Task: estimate the HSE result for Ca on Hf's site next to interstitial F in monoclinic HfO2 (P21/c) (remark: Ca_Hf–F_i can rearrange into a lower defect; F_i can rearrange into a lower defect).
Answer: binding energy (positive if bound) for Ca_Hf (q = -2) + F_i (q = -1) → (Ca_Hf-F_i) (q = -3) 0.12 eV